Calculated properties

HSE06 predicts that V_C near the interface of SiO₂ on the 4H polytype of SiC, (112̄0) face (site coordinated to 4 Si in the 4H-SiC layer, at a distance of 2.3 Å from interface 1) (remark: one site in one model; involves a charge that breaks a bond of the interface's own; this method missed its lab check) has a -1/-2 trap level above the valence band edge of 4H-SiC of 3.09 eV, an EC − E(-1/-2) for 4H-SiC of 0.04 eV, a thermodynamic charge-state transition energy (-1/-2) measured from the valence band top of amorphous SiO₂ of 5.49 eV and a trap level (-1/-2) below EC of a-SiO₂ of 1.98 eV.